First-principles data

Compound  System  Theory  Remark  Result
hydroxylated α-Al2O3(0001), with 5.1 terminal OH and 5.1 bridging OH per nm²  C atom (in C2H8N, which has no bond to the surface; bonded to 3 H and N; one of 2 alike) of reacted HNMe2 (turned into C2H8N (with H from the slab, with no bond to the surface)), coverage 0.73 per nm²  PBEsol ΔSCF on r2SCAN+rVV10 geometries  not checked against measurements; other products may be lower  core-level shift of C 1s, referenced to C bonded to 3 H and N in isolated gas-phase HNMe2 1.01 eV
bare cubic TaN(100), distorted  C atom (bonded to 3 H and C; one of 4 alike) of intact adsorbed Hf(NEtMe)4, coverage 0.65 per nm²  r2SCAN ΔSCF on r2SCAN+rVV10 geometries  not checked against measurements; the thin slab distorts; the surface is metastable, as it has a lower form; the slab is probably too thin, so it may be 0.4 eV off; the hole is probably overscreened in this small cell; a charge-transfer final state, so the main line may lie higher  core-level C 1s binding-energy shift (relative to C bonded to 3 H and C in gaseous Hf(NEtMe)4, after adding the adsorbate-free surface's work function) -0.27 eV; final-state (screening) part of the C 1s shift (relative to C bonded to 3 H and C in gaseous Hf(NEtMe)4, after adding the adsorbate-free surface's work function) -1.31 eV
diamond (C)  Mg_{C}–Mg_{C} pair, charge -2, atom: C with 3 C at 1.48 to 1.59 Å and 2 Mg at 1.82 to 2.28 Å, 1.8 Å from the defect  r2SCAN ΔSCF  such values missed their lab check; one k-point can split like atoms by about 0.3 eV  change in carbon 1s binding energy from its perfect-crystal value -3.71 eV; C 1s initial-state CLS vs. defect-free bulk -3.78 eV; ΔEB(C 1s) due to final-state effects (vs. the pristine host) 0.07 eV
bare Ni(111)  C atom (in C2H5S; bonded to 2 H, C and S) of reacted EtSH (split into C2H5S (on Ni) and H (on Ni)), coverage 1.20 per nm²  r2SCAN ΔSCF on r2SCAN+rVV10 geometries  not checked against measurements; other products may be lower  core-level C 1s binding-energy shift (relative to C bonded to 2 H, C and S in gaseous EtSH, after adding the adsorbate-free surface's work function) -1.69 eV; initial-state part of the C 1s shift (relative to C bonded to 2 H, C and S in gaseous EtSH, after adding the adsorbate-free surface's work function) 1.19 eV; final-state (screening) part of the C 1s shift (relative to C bonded to 2 H, C and S in gaseous EtSH, after adding the adsorbate-free surface's work function) -2.88 eV
(001)-oriented monoclinic HfO2 between (001)-oriented Ti3AlC electrodes  C atom (bonded to 5 Ti at 2.00 to 2.17 Å; 2.1 Å from the defect's centre; 2.0 Å into the electrode from the electrode's outer plane) at a Ti vacancy (4.1 Å into the electrode from the electrode's outer plane) in a stack  LAK ΔSCF on r2SCAN geometries  atoms' shifts narrowly missed their lab check; one small model of the interface; the stack's own moments are left out  change in the same atom's C 1s binding energy on introducing the defect -0.46 eV
4H-SiC  C_{Si}–Mg_{Si} pair, 4H polytype, charge -2, on the Si site with 4 C at 1.88 to 1.89 Å, atom: C with 4 C at 1.59 to 1.71 Å, part of the defect  PBEsol ΔSCF on r2SCAN geometries  such values missed their lab check  C 1s XPS chemical shift vs. the mean of all carbon sites in the defect-free crystal 2.36 eV
gaseous (tert-butyl)phosphine (PH2(tBu))  C atom (bonded to 3 C and P), free gas-phase molecule  CCSD(T) with a fixed core hole on r2SCAN+rVV10 geometries  -  C 1s XPS peak shift in binding energy, referenced to C with 4 bonded H neighbours in CH4 vapour -0.24 eV
OH-terminated m-ZrO2(-111) (4.5 bridging OH nm⁻²)  C atom (bonded to 3 H and C; C-C 1.52 Å) of intact adsorbed GaEt3, at a coverage of 0.75/nm²  PBEsol ΔSCF on r2SCAN+rVV10 geometries  not checked against measurements; a bond of the surface opens  C 1s BE shift from TEGa vapor (reference atom: C bonded to 3 H and C) -0.98 eV
uncovered (100) face of copper  C atom (bonded to 3 H and C; one of 2 alike) of intact adsorbed acetylacetone (enol), at a coverage of 0.99/nm²  RPBE ΔSCF on r2SCAN+rVV10 geometries  not checked against measurements  core-level C 1s binding-energy shift (relative to C bonded to 3 H and C in gaseous Hacac, a mean over 2 such atoms, after adding the adsorbate-free surface's work function) -1.91 eV
clean (010) face of orthorhombic NiSi (Pnma, shortest axis b)  C atom (bonded to 3 H and C; one of 2 alike) of intact adsorbed AlMe2(OiPr), at a coverage of 0.44/nm²  PBEsol ΔSCF on r2SCAN+rVV10 geometries  not checked against measurements; the thin slab distorts; the surface is metastable, as it has a lower form; at best metastable, as a reacted form is lower  core-level C 1s binding-energy shift (relative to C bonded to 3 H and C in gaseous AlMe2(OiPr), after adding the adsorbate-free surface's work function) -0.58 eV
uncovered (0001) face of ruthenium  C atom (in C13H17HfO; bonded to H, 2 C and Hf; one of 6 alike) of reacted Hf(MeCp)2Me(OMe) (split into C13H17HfO (on Ru) and CH3 (on Ru)), at a coverage of 0.63/nm²  r2SCAN ΔSCF on r2SCAN+rVV10 geometries  not checked against measurements; other products may be lower; a charge-transfer final state, so the main line may lie higher  core-level C 1s binding-energy shift (relative to C bonded to H, 2 C and Hf in gaseous Hf(MeCp)2Me(OMe), a weighted mean over 8 such atoms, after adding the adsorbate-free surface's work function) -0.10 eV; final-state (screening) part of the C 1s shift (relative to C bonded to H, 2 C and Hf in gaseous Hf(MeCp)2Me(OMe), a weighted mean over 8 such atoms, after adding the adsorbate-free surface's work function) -1.92 eV
nitrided SiO2 on the (0001) and (000-1) faces of 4H-SiC  C atom (bonded to 1 H at 1.09 Å and 3 Si at 1.99 to 2.02 Å; 2.9 Å from the defect's centre; 0.9 Å into the amorphous SiO2 from the interface at the Si face (0001) of 4H-SiC) at interstitial H (charge -1; 0.7 Å into the amorphous SiO2 from the interface at the Si face (0001) of 4H-SiC) in a stack  r2SCAN ΔSCF on HSE06 geometries  atoms' shifts narrowly missed their lab check; one small model of the interface; includes this model's interface dipole  C 1s XPS chemical shift from the mean binding energy in the defect-free 4H-SiC interior -0.72 eV
uncovered (111) face of iridium  C atom (bonded to 3 H and C; C-C 1.49 Å; one of 4 alike) of intact adsorbed Ir(acac)3, at a coverage of 0.63/nm²  PBEsol ΔSCF on r2SCAN+rVV10 geometries  not checked against measurements  core-level C 1s binding-energy shift (relative to C bonded to 3 H and C in gaseous Ir(acac)3, after adding the adsorbate-free surface's work function) 0.05 eV
uncovered (111) face of aluminum  C atom (in C4H10Ga; bonded to 2 H, C and Ga; one of 2 alike) of reacted GaEt3 (split into C4H10Ga (on Al) and C2H5 (on Al)), at a coverage of 0.91/nm²  RPBE ΔSCF on r2SCAN+rVV10 geometries  not checked against measurements; other products may be lower  core-level C 1s binding-energy shift (relative to C bonded to 2 H, C and Ga in gaseous GaEt3, after adding the adsorbate-free surface's work function) -1.88 eV
bare Pt(111)  C atom (bonded to 2 H, O and C) of intact adsorbed EtOH, coverage 0.94 per nm²  r2SCAN ΔSCF on r2SCAN+rVV10 geometries  not checked against measurements  core-level C 1s binding-energy shift (relative to C bonded to 2 H, O and C in gaseous EtOH, after adding the adsorbate-free surface's work function) -0.82 eV; initial-state part of the C 1s shift (relative to C bonded to 2 H, O and C in gaseous EtOH, after adding the adsorbate-free surface's work function) 1.57 eV; final-state (screening) part of the C 1s shift (relative to C bonded to 2 H, O and C in gaseous EtOH, after adding the adsorbate-free surface's work function) -2.39 eV
O(2×1)/Mo(110) with threefold-hollow adsorption at θ_O = 0.5  C atom (bonded to H and 2 C; one of 4 alike) of intact adsorbed benzotriazole, at a coverage of 0.89/nm²  PBEsol ΔSCF on r2SCAN+rVV10 geometries  not checked against measurements  core-level C 1s binding-energy shift (relative to C bonded to H and 2 C in gaseous benzotriazole, a mean over 4 such atoms, after adding the adsorbate-free surface's work function) -1.23 eV
OH-terminated m-HfO2(001) (7.6 bridging OH nm⁻²)  C atom (in C8H26N4Zr; bonded to 3 H and N; one of 8 alike) of reacted Zr(NMe2)4 (turned into C8H26N4Zr (with H2 from the slab, on O)), at a coverage of 0.95/nm²  PBEsol ΔSCF on r2SCAN+rVV10 geometries  not checked against measurements; other products may be lower  shift in C 1s binding energy from C bonded to 3 H and N in gas-phase Zr(NMe2)4 (mean over 8 atoms) 0.31 eV
α-cristobalite SiO2(101) with 4.9 single silanols per nm²  C atom (in C16H41HfN4; bonded to 2 H, N and C; one of 8 alike) of reacted Hf(NEt2)4 (turned into C16H41HfN4 (with H from the slab, on O)), coverage 0.61 per nm²  r2SCAN ΔSCF on r2SCAN+rVV10 geometries  not checked against measurements; other products may be lower  core-level C 1s binding-energy shift (relative to C bonded to 2 H, N and C in gaseous Hf(NEt2)4, a mean over 8 such atoms) -0.28 eV; initial-state part of the C 1s shift (relative to C bonded to 2 H, N and C in gaseous Hf(NEt2)4, a mean over 8 such atoms) 0.27 eV; final-state (screening) part of the C 1s shift (relative to C bonded to 2 H, N and C in gaseous Hf(NEt2)4, a mean over 8 such atoms) -0.55 eV
bare Ge(100) p(2×2) surface with tilted dimers  C atom (in C8H13Pt; bonded to 3 H and Pt; one of 2 alike) of reacted Pt(MeCp)Me3 (split into C8H13Pt (on Ge) and CH3 (on Ge)), at a coverage of 0.78/nm²  r2SCAN ΔSCF on r2SCAN+rVV10 geometries  not checked against measurements; other products may be lower  core-level C 1s binding-energy shift (relative to C bonded to 3 H and Pt in gaseous Pt(MeCp)Me3) -0.61 eV; initial-state part of the C 1s shift (relative to C bonded to 3 H and Pt in gaseous Pt(MeCp)Me3) 0.92 eV; final-state (screening) part of the C 1s shift (relative to C bonded to 3 H and Pt in gaseous Pt(MeCp)Me3) -1.53 eV
uncovered (0001) face of cobalt  C atom (in CO; bonded to O, and to 3 Co of the surface) of reacted COS (split into CO (on Co) and S (on Co)), at a coverage of 1.19/nm²  PBEsol ΔSCF on r2SCAN+rVV10 geometries  not checked against measurements; other products may be lower  C 1s CLS with the bare substrate's work function added, vs. gaseous COS (C site bonded to O and S) -4.81 eV
bare AlN(10-10) surface  C atom (in C2H6N; bonded to 3 H and N; C-N 1.46 Å) of reacted W(NtBu)2(NMe2)2 (split into C10H24N3W (on Al and N) and C2H6N (on Al)), at a coverage of 0.59/nm²  PBEsol ΔSCF on r2SCAN+rVV10 geometries  not checked against measurements; other products may be lower  C 1s chemical shift referenced to C bonded to 3 H and N in gaseous bis(tert-butylimido)bis(dimethylamido)tungsten -1.01 eV
bare bixbyite Y2O3(111)  C atom (in C5H7O2; bonded to H and 2 C) of reacted acetylacetone (enol) (split into C5H7O2 (on Y) and H (on O)), coverage 0.52 per nm²  HSE06 ΔSCF on r2SCAN+rVV10 geometries  not checked against measurements; other products may be lower  BE(C 1s) − BE(C 1s of C bonded to H and 2 C in Hacac gas) -0.76 eV
bare RuAl(110) surface  C atom (bonded to H, 2 C and Ru; one of 4 alike) of intact adsorbed tricarbonyl(1,3-cyclohexadiene)ruthenium, at a coverage of 1.00/nm²  r2SCAN ΔSCF on r2SCAN+rVV10 geometries  not checked against measurements  core-level C 1s binding-energy shift (relative to C bonded to H, 2 C and Ru in gaseous Ru(chd)(CO)3, a mean over 4 such atoms, after adding the adsorbate-free surface's work function) -1.98 eV; initial-state part of the C 1s shift (relative to C bonded to H, 2 C and Ru in gaseous Ru(chd)(CO)3, a mean over 4 such atoms, after adding the adsorbate-free surface's work function) 0.34 eV; final-state (screening) part of the C 1s shift (relative to C bonded to H, 2 C and Ru in gaseous Ru(chd)(CO)3, a mean over 4 such atoms, after adding the adsorbate-free surface's work function) -2.32 eV
OH- and H-passivated Si(100)-2×1 (one of each per dimer, OH lining one side of the row and H the other)  C atom (in a molecule with no bond to the surface; bonded to 2 H and 2 C; one of 2 alike) of intact adsorbed BuNH2, at a coverage of 0.85/nm²  r2SCAN ΔSCF on r2SCAN+rVV10 geometries  not checked against measurements; the surface is metastable, as it has a lower form  core-level C 1s binding-energy shift (relative to C bonded to 2 H and 2 C in gaseous BuNH2, a mean over 2 such atoms) -0.97 eV; initial-state part of the C 1s shift (relative to C bonded to 2 H and 2 C in gaseous BuNH2, a mean over 2 such atoms) 0.16 eV; final-state (screening) part of the C 1s shift (relative to C bonded to 2 H and 2 C in gaseous BuNH2, a mean over 2 such atoms) -1.13 eV
bare W(110)  C atom (bonded to H and 2 C, and to W of the surface; one of 2 alike) of intact adsorbed (benzene)(1,3-cyclohexadiene)ruthenium, coverage 0.88 per nm²  RPBE ΔSCF on r2SCAN+rVV10 geometries  not checked against measurements; partly dissociated, with a bond stretched by over 18%  core-level C 1s binding-energy shift (relative to C bonded to H, 2 C and Ru in gaseous Ru(C6H6)(chd), a mean over 6 such atoms, after adding the adsorbate-free surface's work function) -1.84 eV
bare TiN(100) surface  C atom (in C2H6N; bonded to 3 H and N; one of 2 alike) of the adsorbed product of the step Zr(NMe2)4 → Zr(NMe2)3* + NMe2*, at a coverage of 0.86/nm²  RPBE ΔSCF on r2SCAN+rVV10 geometries  not checked against measurements; the program warned about the relaxation's electronic state; the product may have lower forms; the hole is probably overscreened in this small cell  core-level C 1s binding-energy shift (relative to C bonded to 3 H and N in gaseous Zr(NMe2)4, a mean over 8 such atoms, after adding the adsorbate-free surface's work function) -2.12 eV
bare β-Ga2O3(010)  C atom (in C2H6N; bonded to 3 H and N; one of 2 alike) of reacted SiMe2(NMe2)2 (split into C4H12NSi (on Ga and O) and C2H6N (on Ga)), coverage 0.73 per nm²  HSE06 ΔSCF on r2SCAN+rVV10 geometries  not checked against measurements; the surface is metastable, as it has a lower form; other products may be lower  C 1s CLS (ref.: C bonded to 3 H and 1 N in BDMADMS gas) 0.24 eV
bare Cu2O(111)  C atom (in C4H10AlO; bonded to 3 H and C) of reacted AlMe2(OiPr) (split into C4H10AlO (on Cu and O) and CH3 (on O)), coverage 0.81 per nm²  r2SCAN ΔSCF on r2SCAN+rVV10 geometries  not checked against measurements; another termination may be more stable; the surface is metastable, as it has a lower form; includes a rearrangement of the slab; other products may be lower  shift in carbon 1s binding energy from that of carbon bonded to 3 H and one C in gaseous dimethylaluminium isopropoxide -0.17 eV; initial-state part of the C 1s shift (relative to C bonded to 3 H and C in gaseous AlMe2(OiPr)) 1.12 eV; ΔBE_fs(C 1s) relative to C bonded to 3 H and C in gas-phase AlMe2(OiPr) -1.29 eV
β-phase Si3N4(0001) with F and NH densities of 6.0 and 6.0 per nm²  C atom (in C4H10Al; bonded to 2 H, C and Al; one of 2 alike) of reacted AlEt3 (split into C4H10AlF (with F from the slab, on F) and C2H5 (on Si)), at a coverage of 0.67/nm²  r2SCAN ΔSCF on r2SCAN+rVV10 geometries  not checked against measurements; other products may be lower  XPS chemical shift of C 1s with respect to C bound to 2 H, C and Al in gaseous triethylaluminium -0.79 eV; ΔEIS(C 1s) relative to C bonded to 2 H, C and Al in gaseous AlEt3 -0.07 eV; final-state term of the C 1s CLS (total minus initial-state part) relative to C bonded to 2 H, C and Al in gaseous AlEt3 -0.72 eV
Si0.5Ge0.5(100) with Si–OH and Ge–H on every dimer, alternating sides along the dimer row  C atom (in C2H5; bonded to 3 H and C) of reacted AlEt3 (split into C4H11AlO (with OH from the slab, with no bond to the surface) and C2H5 (on Si)), at a coverage of 0.82/nm²  r2SCAN ΔSCF on r2SCAN+rVV10 geometries  not checked against measurements; one random arrangement of the alloy; other products may be lower  shift in carbon 1s binding energy from that of carbon bonded to 3 H and one C in the gas-phase AlEt3 monomer -1.21 eV; initial-state effect on the C 1s BE shift relative to the C atom bonded to 3 H and C in AlEt3 vapor 0.44 eV; final-state (screening) contribution to the C 1s binding-energy shift relative to C bonded to 3 H and C in gaseous AlEt3 -1.65 eV
pristine hexagonal La2O3(0001)  C atom (bonded to H, O and 2 C) of intact adsorbed iPrOH, at a coverage of 0.83/nm²  HSE06 ΔSCF on r2SCAN+rVV10 geometries  not checked against measurements; a little less sure, as it converged slowly  core-level C 1s binding-energy shift relative to C bonded to H, O and 2 C in gaseous iPrOH -1.11 eV
surface-hydroxylated anatase TiO2(001) (4.7 OH_t/nm²)  C atom (bonded to 3 H and Ga; one of 3 alike) of intact adsorbed GaMe3, at a coverage of 0.78/nm²  PBEsol ΔSCF on r2SCAN+rVV10 geometries  not checked against measurements; the real surface's full reconstruction is left out  C 1s core-level shift (CLS) referenced to C with 3 H and one Ga as bonded neighbors in the free TMGa molecule -1.06 eV